r2SCAN+SOC run on Rh3CuAl2 (P4/mmm), Si substituting for Al, 1 in 8 (remark: doubtful: it includes the strain energy of another functional's geometry) finished: substitution energy E_sub = 0.22 eV
SevenNet-0 (machine-learned potential) run on HfPd6Al (P4/mmm, #123), Ni_{Pd} center (next to 4 Hf and 8 Pd), 1 of 24 replaced finished: substitution energy E_sub = 0.44 eV
r²SCAN run on Al4PAsSb2 (P3m1, #156), In_{Al} center (next to 1 As and 3 Sb), 1 of 36 replaced finished: substitution energy E_sub = 0.50 eV
r2SCAN+SOC run on SrMgAuAg (R3m, #160), La_{Sr} center, 1 of 13 replaced (remark: doubtful: it includes the strain energy of another functional's geometry) finished: substitution energy E_sub = -0.06 eV